- cristobalite-like germanium diselenide [I4̄2d], Bᵢ: HSE (remark: a lower state may be missing; a further charge may be stable; this method missed its lab check) q_min (lowest stable charge state) -3 e
- cubic Al₄Sb₃As [P4̄3m], F_As, alloy with ordered site occupancies: r2SCAN+rVV10 with HSE06 band edges (remark: a charge may not be stable; a further charge may be stable) q_min (lowest stable charge state) -2 e